NbPd2Al3 [P4/mmm, tetragonal], point defect Mn_Nb, 1 out of 4
functional: HSE06
DOS within ~0.4 eV of EF: 0.281 states/eV per atom
degree of spin polarisation around EF: -5.27 %
cell spin magnetic moment: 3.298 μB
largest on-site spin moment: 4.082 μB

Sc4GeCBi [P21/m, monoclinic], point defect Va_C^{×}, supercell size: 28 atoms
functional: HISS
DOS within ~0.4 eV of EF: 0.556 states/eV per atom

Ca2Zn4InGa3 [C222, orthorhombic], point defect Li_Zn (site 1 of 3), 1 out of 12
functional: optB88-vdW
DOS within ~0.4 eV of EF: 0.362 states/eV per atom

Ca2RhIn3 [R-3m, rhombohedral]
functional: r²SCAN+SOC
DOS within ~0.4 eV of EF: 0.488 states/eV per atom

SnGe11 [Pm, monoclinic], point defect Va_Ge^{×} (site 4 of 11), supercell size: 24 atoms
functional: PBEsol
remark: doubtful: a label or description may not fit the structure that was computed
DOS within ~0.4 eV of EF: 0.221 states/eV per atom

BaRh2Ge2 [I4/mmm]
functional: HSE12s
DOS within ~0.4 eV of EF: 0.230 states/eV per atom

PuPt [Cmcm, orthorhombic], point defect Va_Pu^{×}, supercell size: 24 atoms
functional: GAM
DOS within ~0.4 eV of EF: 2.961 states/eV per atom
degree of spin polarisation around EF: 93.83 %
cell spin magnetic moment: 62.95 μB
largest on-site spin moment: 5.505 μB

Zr2Cu2GeSiSb2 [P-4m2]
functional: r2SCAN
DOS within ~0.4 eV of EF: 0.222 states/eV per atom

NbSn2S5Se [P1, triclinic], point defect Ga_Sn (next to 6 S), 1 out of 8
functional: HSE06+D3(BJ)
DOS within ~0.4 eV of EF: 0.144 states/eV per atom

Rh2SnPb3 [Fmm2, orthorhombic]
functional: LAK
DOS within ~0.4 eV of EF: 0.497 states/eV per atom

CoNiB2 [Pmc21, orthorhombic]
functional: r²SCAN+rVV10
DOS within ~0.4 eV of EF: 0.474 states/eV per atom
ΔE_mix vs. Pnma CoB and Pnma NiB: 14.44 meV/atom

La9Co2Sn3 [P-3m1, trigonal]
functional: HISS
DOS within ~0.4 eV of EF: 0.667 states/eV per atom

LaGa3 [P63/mmc, hexagonal]
functional: HSE06
DOS within ~0.4 eV of EF: 0.250 states/eV per atom

RhPd5Au3 [Imm2, orthorhombic]
functional: r2SCAN
DOS within ~0.4 eV of EF: 1.061 states/eV per atom
degree of spin polarisation around EF: -36.10 %
largest on-site spin moment: 1.240 μB

PdTeI2 [P21/m, monoclinic]
functional: MS-B86bl
DOS within ~0.4 eV of EF: 0.184 states/eV per atom

PdNiSb [F-43m], Ge substituting for Sb, 1 in 8
functional: PBEsol
DOS within ~0.4 eV of EF: 0.671 states/eV per atom

Ta7Cu6 [R-3m], Zr substituting for Ta (12-fold site), 1 in 28
functional: r²SCAN+SOC
DOS within ~0.4 eV of EF: 0.727 states/eV per atom

A15 Cr3Si, point defect Sn_Cr, 1 out of 24
functional: r2SCAN
DOS within ~0.4 eV of EF: 0.694 states/eV per atom

Hf3ZrN2 [P-3m1, trigonal], point defect W_Zr, 1 out of 6
functional: LDA
DOS within ~0.4 eV of EF: 0.664 states/eV per atom

Hf2CSe [P63/mmc, hexagonal], point defect Va_Hf^{×}, supercell size: 32 atoms
functional: AM05
DOS within ~0.4 eV of EF: 0.229 states/eV per atom

La2CuO4 [Cmce, orthorhombic], point defect Ir_Cu, 1 out of 4
functional: BLYP
DOS within ~0.4 eV of EF: 0.141 states/eV per atom

ScPd6Sb [P4/mmm, tetragonal], point defect Sb_Sc^{×}, supercell size: 32 atoms
functional: r2SCAN
DOS within ~0.4 eV of EF: 0.404 states/eV per atom

Mg4Au2Zn [R-3m, rhombohedral]
functional: HSE06
DOS within ~0.4 eV of EF: 0.274 states/eV per atom

CuAl3 [R-3m, rhombohedral]
functional: OFR2
DOS within ~0.4 eV of EF: 0.381 states/eV per atom